Computed values

Task: estimate the DFT (r2SCAN) result for AuCu3-type ScIn3 in #221.
Answer: formation energy -0.4 eV per atom

Task: estimate the DFT (PBEsol) result for W3ReGa2C in #227.
Answer: bulk modulus 291 GPa

Q: What does DFT (r2SCAN) give for LaPb6Bi in Fm-3m?
A: The shear modulus is 12 GPa and the Young's modulus is 32 GPa.

Task: estimate the hybrid DFT (HSE06) result for Mg15Ga4O21 in #8.
Answer: calculated least direct gap 4.94 eV and density 4.21 g/cm³

Task: estimate the DFT (r2SCAN) result for Tm2TiO5 in #62 (remark: 4f moments left out).
Answer: magnetic moment 0.0 μB per atom

Q: What does r2SCAN+rVV10 give for La5RhTe4 in #12?
A: The magnetic moment is 0.0 μB per atom.

Q: What does G₀W₀@r2SCAN give for Hf5Sn7O24 in #1?
A: The calculated excess of the least direct gap over the band gap by G0W0, before the exciton is 0.06 eV.

Q: What does DFT (r2SCAN) give for Co3Ge2 in #166?
A: The volume is 13 Å³ per atom.

Task: estimate the DFT (r2SCAN) result for SrBi7V8O32 in #1 (NM calculation).
Answer: formation energy -2.2 eV per atom

Q: What does r2SCAN+rVV10 give for the (211) surface of In8Bi in I4/mmm?
A: The work function is 4.1 eV.

When ErPt2 (Fd-3m) is measured, the saturation moment per atom is 2.49 μB.
Q: What does DFT (r2SCAN) give for ErPt2 in Fd-3m (remark: 4f moments left out)?
A: The magnetic moment is 0.0 μB per atom.

Task: estimate the r2SCAN+rVV10 result for the (100) Tl2CuTaTe4 surface in #15.
Answer: surface energy 0.2 J/m²

Q: What does DFT (r2SCAN) give for cadmoindite (CdIn2S4)?
A: The magnetic moment is 0.0 μB per atom.

Q: What does DFT (r2SCAN) give for the (11-21) Tc3N surface in #182 (remark: on the second side of (11−21), next to Tc)?
A: The barrier to splitting gaseous N2 in r2SCAN is 0.31 eV, the barrier to splitting adsorbed N2 in r2SCAN is 1.27 eV and the transition-state energy for splitting N2 in r2SCAN is 0.31 eV.

Q: What does DFT (r2SCAN) give for DyRuBeB in #19?
A: The density is 8.88 g/cm³, the energy above competing phases is 27 meV/atom and the states at Fermi level is 0.06 per eV per atom.

Task: estimate the r2SCAN+rVV10 result for Ba16Hf8S35 in #5.
Answer: mean surface energy of the equilibrium shape 0.38 J/m², share of the equilibrium shape on its main form of face 63 % and flatness of the equilibrium shape 3.1